Calculated properties

Formula, Space group, Case, Functional, Average volume per atom [Å3/atom]
monoclinic CdZn₃Se₂Te₂, Pm, at 1.5 GPa, r2SCAN, 26.2
monoclinic MgCdZnO₃, Cm, at 8 GPa, MACE-MPA-0 (machine-learned potential), 12.8
monoclinic GaAlP₂, Cm, -1.2% uniaxial strain along [010], GFN1-xTB (tight binding), 21.8
monoclinic WTi₃O₈, C2/m, -, MACE-MPA-0 (machine-learned potential), 11.1